First-principles data

formula & symmetry & system & theory & remark & result \\
\hline
SrCd2N2 & P-3m1 & - & DFT-r2SCAN & - & mean atomic volume 17 A^3/atom \\
Hf$_2$NbN$_2$ & R$\bar{3}$m, #166 & - & PBEsol+DMFT & - & calculated energy gap 0.0 eV \\
ordered InGa$_2$As$_{0.5}$P$_{1.5}$Bi & C2, #5 & - & r²SCAN+rVV10 & - & E$_{form}$ -0.2 eV atom⁻¹ \\
ZrMoSe$_3$Te & P3m1, #156 & at 4 GPa & DFT-HSE06 & - & calculated energy gap 0.0 eV \\
ordered Hg$_{0.5}$Zn$_{0.5}$Se$_{0.5}$Te$_{0.5}$ & I2$_1$2$_1$2$_1$, #24 & at 8 GPa & r²SCAN+SOC & - & calculated energy gap 0.5 eV \\
RbTaSI$_4$ & C2, #5 & - & rVV10 & - & bulk modulus B 17 GPa \\
Zr$_4$PdZn & P4/mmm, #123 & - & DFT-PBEsol & - & density of states within about 0.2 eV of the Fermi energy 0.675 states/eV per atom; G$_{VRH}$ 47.89 GPa; VRH-averaged elastic modulus E 126.8 GPa; C11 184.7 GPa; C12 84.60 GPa; C13 103.6 GPa \\
MnGaP$_2$O$_8$ & C2, #5 & on the lattice of AlGaP2O8 & DFT-HSE06 & without LO-TO splitting & highest-frequency Γ mode without LO–TO splitting 1186 1/cm \\
HfZrPb & P4/nmm, #129 & - & MACE-MPA-0 (machine-learned potential) & - & bulk modulus B 100 GPa \\
NbRu$_2$Al & Fm$\bar{3}$m, #225 & -0.8% uniaxial strain along [001] & rMS-RPBEl & - & density of states within about 0.2 eV of the Fermi energy 0.054 states/eV per atom; strain energy E$_s$ 1.127 meV atom⁻¹; axial stress under uniaxial loading (tensile positive) -2.900 GPa \\
TaVB4 & Immm & - & DFT (LDA) & - & density of states within about 0.2 eV of the Fermi energy 0.396 states/eV per atom \\
Fe$_2$CoPt$_2$Ni & P4mm, #99 & - & rVV10 & - & calculated energy gap 0.0 eV \\
CoMn$_7$ & Fm$\bar{3}$m, #225 & - & HSE12 & - & density of states within about 0.2 eV of the Fermi energy 0.431 states/eV per atom; spin polarization around the Fermi energy -38.82 %; largest on-site spin moment 4.452 μ_B \\
InAl$_2$NAs$_2$ & Imm2, #44 & -2.25% biaxial strain in the (100) plane, other dimensions held & r²SCAN+SOC & - & strain energy E$_s$ 14.59 meV atom⁻¹; half-trace of the in-plane stress tensor (compression negative) -5.513 GPa \\
SrRhGeSi$_2$ & I4mm, #107 & - & PET-OMat-S (machine-learned potential) & without LO-TO splitting & highest-frequency Γ mode without LO–TO splitting 322 1/cm \\
LiAlS$_2$ & P$\bar{4}$m2, #115 & - & DFT-HSE06 & - & calculated energy gap 4.3 eV \\
Na$_2$ZnSiS$_4$ & I$\bar{4}$, #82 & - & SCAN+rVV10 & - & calculated lowest direct bandgap 3.911 eV \\
CdBeSSe & Cm, #8 & - & DFT-PBEsol & - & mean atomic volume 20 A^3/atom \\
SrHfO$_3$ & Cmcm, #63 & +2% biaxial strain in the (001) plane & DFT-PBEsol & - & strain energy E$_s$ 10.12 meV atom⁻¹; half-trace of the in-plane stress tensor (compression negative) 6.001 GPa \\
T′-phase La$_2$CuO$_4$ & - & -2.25% biaxial strain in the (100) plane & DFT (LDA) & - & density of states within about 0.2 eV of the Fermi energy 0.242 states/eV per atom; strain energy E$_s$ 10.28 meV atom⁻¹; half-trace of the in-plane stress tensor (compression negative) -5.431 GPa \\
SrLaAg2Ga2 & P-3m1 & - & DFT-r2SCAN & - & density of states within about 0.2 eV of the Fermi energy 0.893 states/eV per atom \\
CuPtAl$_2$ & Pmmm, #47 & on the lattice of IrPtAl2 & DFT-HSE06 & - & calculated energy gap 0.0 eV \\
ordered ZnSiP$_{0.5}$As$_{1.5}$ & C2, #5 & - & DFT-r2SCAN & - & E$_{form}$ -0.3 eV atom⁻¹ \\
ordered Ge$_{0.5}$Si$_{0.5}$SSe & C2, #5 & - & DFT-PBEsol & - & isotropic aggregate V$_S$ 2.013 km s⁻¹; θ$_D$ from elastic constants 228.8 K \\
MgInZr$_8$Ag$_2$ & I4/mmm, #139 & - & DFT-PBEsol & doubtful: it relaxed to a cell whose proportions differ from the given one's by over 8% & mean atomic volume 21 A^3/atom \\
KRbLaYTe4 & P2/m & - & vdW-DF-cx & doubtful & CBM effective mass 0.49 m₀ \\
Ru$_4$RhPt & P$\bar{6}$m2, #187 & - & LDA+SOC & - & mean atomic volume 13 A^3/atom \\
LaAuSTe & R$\bar{3}$m, #166 & - & rVV10 & - & density of states within about 0.2 eV of the Fermi energy 0.029 states/eV per atom; G$_{VRH}$ 10.03 GPa; VRH-averaged elastic modulus E 28.06 GPa; C11 85.42 GPa; C12 60.02 GPa; C13 31.58 GPa \\
Pd2AuCu & P4/mmm & - & r²SCAN-L & - & E$_{form}$ -0.1 eV atom⁻¹ \\
Au$_2$HgGeTe$_4$ & I$\bar{4}$2m, #121 & +1% uniaxial strain along [100], other dimensions held & DFT-PBEsol & - & min. optical phonon freq. at Γ (imag. as negative) 20.10 1/cm \\
W2SO5 & P4mm & +1% biaxial strain in the (110) plane & PBE0 & - & calculated energy gap 2.4 eV \\
AlGa$_2$N$_3$ & Imm2, #44 & - & DFT-r2SCAN & - & G$_{VRH}$ 118.3 GPa; VRH-averaged elastic modulus E 297.4 GPa; Poisson's ratio ν$_H$ in the Hill approximation 0.257; theoretical Vickers hardness (H$_v$, empirical model) 17.87 GPa; longitudinal sound velocity v$_l$ (polycrystalline) 8.331 km s⁻¹ \\